Crystal  Symmetry  System  Theory  Remark  Result
AlN:Si,C (layered hexagonal, planarity enforced, Si = 2.08% of cations, C = 2.08% of anions)  -  stress-free, Al₄₇SiCN₄₇ SQS supercell, one configuration  r2SCAN+rVV10  -  average volume per cation 19.38 Å^3; lattice parameter ratio c/a 1.261
anatase titania  -  interstitial Ag atom (Agᵢ), ground-state configuration along the migration path  r²SCAN  not checked against measurements  relaxation volume in charge state +1 with the Fermi level at the valence band maximum 9.8 Å^3; relaxation volume in charge state +1 with the Fermi level at the conduction band minimum 9.2 Å^3
rhombohedral bismuth(III) selenide  R3̄m  Li at the Bi position (LiBi), Δμi = 0 for all elements, relative to the elemental phases  rev-vdW-DF2 with HSE06 band edges  not checked against measurements  formation energy with the Fermi level at midgap -0.50 eV; ground-state defect charge for EF − EV = Eg/2 -2 e
gaseous Ir(C5Me5)(cod)  -  name: (1,5-cyclooctadiene)(pentamethylcyclopentadienyl)iridium  G0W0@ωB97X-D3(BJ)//ωB97X-D3(BJ)  not checked against measurements  binding energy of occupied level 19 counted down from the HOMO, degenerate levels counted once 14.9 eV; binding energy of occupied level 20 counted down from the HOMO, degenerate levels counted once 15.4 eV; binding energy of occupied level 21 counted down from the HOMO, degenerate levels counted once 16.0 eV; binding energy of occupied level 22 counted down from the HOMO, degenerate levels counted once 16.5 eV; binding energy of occupied level 23 counted down from the HOMO, degenerate levels counted once 16.9 eV; binding energy of occupied level 24 counted down from the HOMO, degenerate levels counted once 17.5 eV
A-type lanthana  -  complex formed by Ge at the La position and an interstitial H atom (Ge(La)–Hᵢ), charge state +2, C1 symmetry  HSE06 at r2SCAN's lattice  -  length of the defect's H-O bond 0.972 Å; H...O separation between the hydrogen of the defect and the closest acceptor it points towards 1.901 Å
chlorinated monoclinic HfO2(-111), with 2.3 terminal Cl and 6.9 bridging Cl per nm²  -  recoil ejection of O from the surface, kick along the outward normal to the O atom, which has 4 O-Hf bonds to the surface and lies 3.14 Å below the highest atom, 1.31 nm² cell at 0 K, one trajectory after a recoil of 13.65 eV  r2SCAN molecular dynamics  -  potential energy gain after 40.7 fs 9.32 eV; potential energy gain after 49.42 fs 10.02 eV; potential energy gain after 57.36 fs 10.54 eV; potential energy gain after 67.59 fs 10.73 eV; potential energy gain after 77.73 fs 10.77 eV; potential energy gain after 87.86 fs 10.87 eV
adsorbate-free Cu(111)  -  surface Cu atom (bonded to 9 Cu, and to Al of the adsorbate; level with the adsorbate-free surface's top heavy atom; one of 2 alike) beside the adsorbed product of the step AlHMe2 → AlMe2* + H*, at a coverage of 1.14/nm²  RPBE ΔSCF on r2SCAN+rVV10 geometries  its lab check passed, but had no case like this; the product may have lower forms  EB(Cu 2p3/2) (EF = 0, calibrated to one experimental line) 932.69 eV; XPS chemical shift of Cu 2p3/2 from the substrate component -0.12 eV
the aqueous cleavage of the Ge-H bond of GeH2(GeH3)-H (a cluster model of germanium) by acid hydrolysis with H3O⁺  -  3 further explicit waters, etchant at 1 mol/L, direct path with no adduct  r2SCAN-D4/SMD//B3LYP-D4  this method missed its lab check; the change with temperature is unreliable; ωB97M-V's barriers for Ge and SiGe are far above those from measured etch rates  log10 of the Eyring rate constant per bond (s⁻¹) at 80 °C and 1 M etchant -8.2; log10 of the Eyring rate constant per bond (s⁻¹) at 160 °C and 1 M etchant -5.9
monoclinic zirconium dioxide  -  complex formed by C at the O position and Nb at the Zr position (CO–NbZr), charge -2, spin 1/2, on the O site with 4 Zr at a mean 2.21 Å, about C1 symmetry, nucleus: O with 2 Zr at 2.03 to 2.12 Å and 1 Nb at 2.11 Å, 2.11 Å from the atom with the most spin  HSE06  -  site-projected net spin of p character (PAW sphere) -0.001 electrons
elementary step AlI₃* → AlI₂* + I* on the Al termination of Al₃Ta(110) at 17.9 nm⁻² Ta precoverage  -  1.4 nm² surface supercell  harmonic transition-state theory on r2SCAN+rVV10//rev-vdW-DF2  the same calculation in rev-vdW-DF2 missed its lab check on clean surfaces' barriers; may be too fast, as any rise to the separated fragments isn't counted; further bonds break past the saddle  log10 γ at 300 °C, γ = reaction probability per gas-surface collision 0.0
reaction ZrI* + H* → Zr* + HI* on Al-terminated D023-ZrAl3(110)  -  -  optB88-vdW//rev-vdW-DF2  the same calculation in rev-vdW-DF2 missed its lab check; no saddle was found on the path  forward barrier on the proposed reaction coordinate, measured from the reactants adsorbed apart from each other 2.60 eV
amorphous In-Ga oxide (In:Ga = 1:5)  -  O atom (bonded to 1 In and 2 Ga; 2.82 Å from the defect) at an O vacancy (charge 0; the missing O was bonded to 1 In and 2 Ga; nearest metals In at 1.4 Å, Ga at 1.5 Å, Ga at 2.5 Å, In at 3.4 Å and Ga at 3.6 Å)  r²SCAN  not checked against measurements; a learned potential made the glass; with the core hole its sign may differ  initial-state O 1s core-level binding energy shift relative to the O average in the defect-free film -0.05 eV; initial-state O 1s core-level binding energy shift relative to the same atom in the defect-free structure 0.13 eV